DFT results

Formula & Symmetry & Case & Functional & Result \\
\hline
(310) Y$_3$Ge$_2$ surface & P4/mbm, #127 & - & BEEF-vdW, on RPBE's structures & E$_{ads}$(O) from BEEF-vdW -3.85 eV \\
La$_4$Se$_2$Br$_3$ & P$\bar{3}$m1, #164 & - & r2SCAN+rVV10, for its lowest face & E$_{surf}$ 0.11 J/m²; Φ 3.83 eV \\
Ti$_5$Se$_4$ & I4/m, #87 & without spin polarization & r²SCAN & formation energy -1.18 eV atom⁻¹ \\
ordered Cd$_{0.2}$Zn$_{0.8}$Te$_{0.8}$Se$_{0.2}$ & Imm2, #44 & - & an optimally tuned hybrid (PBE-based) & SR exact-exchange weight from optimal tuning 34.3 %; mean-square spread of the Wannier orbital chosen for optimal tuning 3.44 Å² \\